a (111)-oriented B2 YMg surface (outermost layer half a layer of Mg, subsurface Y) was studied in DFT (r2SCAN), where its tensile surface stress averaged over directions equals 0.8 N/m.
A (102)-oriented surface of EuIrAl<sub>4</sub>Si<sub>2</sub> (europium iridium aluminum silicide) (P4/mmm, tetragonal) (outermost layer Al, subsurface Si) was studied in DFT (r2SCAN), where its tensile surface stress averaged over directions equals 1.2 N/m.
Within DFT (r2SCAN), a (101)-oriented surface of Zr<sub>5</sub>AlSn<sub>2</sub> intermetallic (I4/mcm, tetragonal) (outermost layer Zr, subsurface Sn) is found to have a tensile surface stress averaged over directions of 1.0 N/m.
Within DFT (r2SCAN), a (31-2)-oriented surface of Ti<sub>2</sub>V<sub>3</sub>C<sub>4</sub> (titanium vanadium carbide) (C2/m, monoclinic) (outermost layer Ti<sub>2</sub>V<sub>3</sub>C<sub>4</sub>, subsurface Ti<sub>2</sub>V<sub>3</sub>C<sub>4</sub>) is found to have a tensile surface stress averaged over directions of 3.6 N/m.
Within r2SCAN+rVV10, the (012) surface of TaS5 (P21/m) (ending in half a plane of S over S, Ta, S, S, S, half a plane of S and S) is found to have a tensile surface stress averaged over directions of 0.3 N/m.
a (010)-oriented Hg<sub>4</sub>SeS<sub>3</sub> surface (Pmn2<sub>1</sub>, orthorhombic) (outermost layer Hg<sub>2</sub>SeS, subsurface Hg<sub>2</sub>S<sub>2</sub>) was studied in r2SCAN+rVV10, where its tensile surface stress averaged over directions equals 0.4 N/m.
Within DFT (r2SCAN), a (110)-oriented cubic Laves phase CaAl<sub>2</sub> surface (outermost layer half a layer of Al, subsurface CaAl) is found to have a tensile surface stress averaged over directions of 0.5 N/m.
Within DFT (r2SCAN), a (100)-oriented surface of MnFeGe (manganese iron germanide) (Pmmn, orthorhombic) (outermost layer half a layer of MnFeGe, subsurface MnFeGe) is found to have a tensile surface stress averaged over directions of 1.0 N/m.
Within DFT (r2SCAN), a (111)-oriented surface of Sr<sub>3</sub>Ir<sub>2</sub>C (strontium iridium carbide) (C2/c, monoclinic) (outermost layer Sr, subsurface Sr) is found to have a tensile surface stress averaged over directions of 2.2 N/m.
A (001)-oriented surface of Ca<sub>3</sub>MgPd<sub>3</sub> intermetallic (Cmcm, orthorhombic) (outermost layer half a layer of Mg, subsurface Pd) was studied in DFT (r2SCAN), where its tensile surface stress averaged over directions equals 1.0 N/m.
The (201) surface of Dy2Au2In (P4/mbm) (ending in Au over Dy) was studied in DFT (r2SCAN), where its tensile surface stress averaged over directions equals 0.8 N/m.
Within DFT (r2SCAN), a (131)-oriented Zr<sub>3</sub>C<sub>2</sub>O surface (C2/m, monoclinic) (outermost layer Zr<sub>3</sub>C<sub>2</sub>O, subsurface Zr<sub>3</sub>C<sub>2</sub>O) is found to have a tensile surface stress averaged over directions of 2.7 N/m.
a (111)-oriented CsCl-type LaIn surface (Pm-3m, cubic) (outermost layer half a layer of In, subsurface La) was studied in DFT (r2SCAN), where its tensile surface stress averaged over directions equals 1.1 N/m.
The (100) surface of RbC2N7O6 (P-1) (ending in half a plane of O over O) was studied in DFT (r2SCAN), where its tensile surface stress averaged over directions equals 0.1 N/m.
The (101) surface of YRhGe (Pnma) (ending in Y2Ge over Rh) was studied in DFT (r2SCAN), where its tensile surface stress averaged over directions equals 0.9 N/m.
a (001)-oriented Bi<sub>3</sub>AsTe<sub>3</sub> surface (P2<sub>1</sub>/m, monoclinic) (outermost layer BiAsTe, subsurface Bi) was studied in r2SCAN+rVV10, where its tensile surface stress averaged over directions equals 0.5 N/m.
a (010)-oriented monoclinic CuNb<sub>2</sub>O<sub>6</sub> surface (outermost layer half a layer of Cu, subsurface O, O, Nb, O, O, Nb, O, O and Cu) was studied in DFT (r2SCAN), where its tensile surface stress averaged over directions equals -1.9 N/m.
Within DFT (r2SCAN), the (001) surface of La4N2Se2S (C2/m) (ending in Se over La) is found to have a tensile surface stress averaged over directions of -1.5 N/m.
Within DFT (r2SCAN), a (10-10)-oriented surface of Zr<sub>5</sub>GaSn<sub>3</sub> intermetallic (P6<sub>3</sub>/mcm, hexagonal) (outermost layer Sn, subsurface Zr) is found to have a tensile surface stress averaged over directions of 2.5 N/m.
A (10-10)-oriented surface of Y<sub>3</sub>Mg<sub>3</sub>IrPd<sub>2</sub> intermetallic (P-62m, hexagonal) (outermost layer Y, subsurface Pd) was studied in DFT (r2SCAN), where its tensile surface stress averaged over directions equals 0.6 N/m.
Within DFT (r2SCAN), the (101) surface of MgZnRhO4 (Imma) (ending in half a plane of Mg over Zn) is found to have a tensile surface stress averaged over directions of -1.4 N/m.
Within DFT (r2SCAN), a (110)-oriented surface of RhO<sub>2</sub> (rhodium oxide) (P4<sub>2</sub>/mnm, tetragonal) (outermost layer O, subsurface Rh<sub>2</sub>O<sub>2</sub>) is found to have a tensile surface stress averaged over directions of 1.0 N/m.
A (010)-oriented surface of Sr<sub>6</sub>Zn<sub>2</sub>N (strontium zinc nitride) (P2<sub>1</sub>/c, monoclinic) (outermost layer Sr, subsurface Sr and Zn) was studied in DFT (r2SCAN), where its tensile surface stress averaged over directions equals 0.5 N/m.
Within DFT (r2SCAN), a (001)-oriented surface of NbFeAs (niobium iron arsenide) (Pnma, orthorhombic) (outermost layer Fe, subsurface As) is found to have a tensile surface stress averaged over directions of 3.1 N/m.